First-principles data

C-type yttrium oxide, complex of Ca substituting for Y and Ge substituting for Y (Ca_{Y}–Ge_{Y}), charge +2, spin 1, on the Y site with 6 O at a mean 2.28 Å and the Y site with 6 O at a mean 2.28 Å, about C1 symmetry by HSE06 => net spin magnetization summed over all Ca sites 0.00 electrons, net spin magnetization summed over all Ge sites -0.01 electrons, net spin magnetization summed over all O sites 2.06 electrons, net spin magnetization summed over all Y sites -0.05 electrons
clean hexagonal La2O3(0001) surface, top La atom (originally bonded to 6 O) carrying 3 Cl and 2 NH3 (the surface has 3 H on its O atoms), 1.20 nm² cell by r²SCAN+rVV10 (remark: a state may be metastable) => Bader charge q of the lanthanum atom 2.14 e, combined Bader charge of the ligands -2.33 e, displacement of the La atom toward the vacuum 1.25 Å, shortest lanthanum–surface bond length 2.30 Å, number of bonds anchoring the lanthanum atom to the surface that remain 3
ScCp3 adsorbed on Al/Sc-terminated Al3Sc(111) precovered with 15.3 Al per nm², 2.03 nm² cell by rev-vdW-DF2 (remark: the surface itself rearranges) => q_Bader(ads) -0.13 e, change in surface work function after adsorption -0.98 eV, highest unscaled harmonic adsorbate frequency ω_max 3167 cm^-1
amorphous InGaO_x (In/Ga = 2/1), O atom (bonded to 2 In and 1 Ga; 3.30 Å from the defect) at interstitial H (charge +1; as a hydroxyl; nearest metals Ga at 2.4 Å, In at 2.6 Å, Ga at 2.8 Å, Ga at 2.9 Å and In at 3.0 Å) by r2SCAN (remark: not checked against measurements; a learned potential made the glass; without the cell's charged background, about 0.2 eV higher per unit of positive charge; with the core hole its sign may differ) => O 1s XPS binding energy shift (initial-state approximation) referenced to the mean of all O sites in the defect-free film 0.09 eV, O 1s binding energy shift without final-state effects, relative to the same atom in the absence of the defect 0.36 eV
AlOF in the amorphous phase, ligand transfer F* + AlH(CH3)2 → H* + AlF(CH3)2, which hands H to a top Al atom (originally bonded to 4 F and 2 O), 1.39 nm² cell by r²SCAN+rVV10 (remark: one site of one small amorphous model; the ligand ends on another atom; the starting site has a lower form) => ZPVE correction to ΔE_rxn (separated products relative to separated reactants) 0.04 eV
hydrogen interstitial (H_i) in amorphous In-Si oxide with In:Si = 5:1, charge -1, as a hydroxyl whose O is bonded to In at 2.22 Å, In at 2.26 Å, In at 2.39 Å, with the next O 1.76 Å from H by r2SCAN (remark: a learned potential made the glass; this method's wavenumbers just missed their lab check) => harmonic ν(O-H) 3406 cm^-1, oxygen–hydrogen bond length 0.981 Å, net Bader charge of H 0.61 e
c-indium oxide, complex of Ge substituting for In and Mg substituting for In (Ge_{In}–Mg_{In}), charge 0, on the In site with 6 O at 2.18 Å and the In site with 6 O at 2.13 to 2.23 Å, atom: Mg with 6 O at 2.06 to 2.38 Å, part of the defect by r²SCAN ΔSCF (remark: such values missed their lab check, which had only other elements; the frozen core may make Mg's shifts 10 to 20% too large) => Mg 2p BE shift referenced to the magnesium-on-indium defect with charge -1 0.54 eV, initial-state contribution to the Mg 2p core-level shift relative to substitutional Mg on the In site in charge state -1 0.53 eV, final-state screening term in ΔEB(Mg 2p) relative to Mg_In(q = -1) 0.01 eV
free-standing ZrO2 slab (parent phase: non-polar orthorhombic Pbcn, orientation: (010), cation layers: 6), indexed on a 5.0 × 5.6 × 5.2 Å cell, with 1 H2O taken up on each face per 26 Å² cell by LDA on r²SCAN+rVV10 geometries (remark: not checked against measurements) => energy of the uncleaved crystal above the bulk monoclinic phase (space group P21/c) 198.1 meV per cation
CH2CHCH2 transfer from adsorbed Al(CH3CH(CH2)CH3)(CH2CHCH2) to the Al-terminated Ni2Al3(10-11) surface leaving adsorbed Al(CH3CH(CH2)CH3) by optB88-vdW//rev-vdW-DF2 (remark: this method puts whole depositions too far uphill) => ΔE of reaction with adsorbates at infinite separation -0.69 eV
non-polar orthorhombic Hf0.5Zr0.5O2 (space group Pbcn) doped with 6.25 cat.% Sn, clamped to the polar phase's (001) plane at 0% biaxial strain, in its own lowest orientation, one quasi-random Hf15Zr15Sn2O64 cell by LDA (remark: not checked against measurements) => shortest edge length of the pseudo-cubic unit cell 4.996 Å, intermediate pseudocubic lattice parameter 5.201 Å, length of the longest pseudocubic cell edge 5.521 Å
(0001)-oriented wurtzite AlN between short-circuited (110)-oriented MoSi2 electrodes, 8 cation planes thick, tetragonal MoSi2 strained to fit the film, abrupt single-domain model, polarized from bottom to top, with one N vacancy in the outermost layer at the bottom interface, one per 75 Å², neutral cell, planes counted from the interface that the polarization points away from by r²SCAN+rVV10 (remark: not checked against measurements; an electrode reconstructed) => energy shift of the bands in cation layer 7 upon defect formation (EF set to zero) -0.03 eV, energy shift of the bands in cation layer 8 upon defect formation (EF set to zero) 0.00 eV
aqueous cleavage of the Si-Cl bond of Si(OSiH3)3-Cl (a cluster model of SiO2 with leftover Cl) by F⁻, 3 further explicit waters, etchant at 1 mol/L, associative path by B3LYP-D4/C-PCM (remark: this method missed its lab check) => Gibbs free energy increase at 25 °C between the two points that define the ωB97M-V barrier 57.3 kJ/mol